Crystal	Functional	Remark	Substitution energy (Al taken from solid Al, Rh returned to solid Rh) [eV]	Segregation energy (from the like site 4.5 Å deep, negative if this site is favored) [eV]
substitutional Al atom in the topmost atomic layer of the stepped Rh(211) surface	rev-vdW-DF2	this method missed its lab check on pure metals	-2.30	-0.65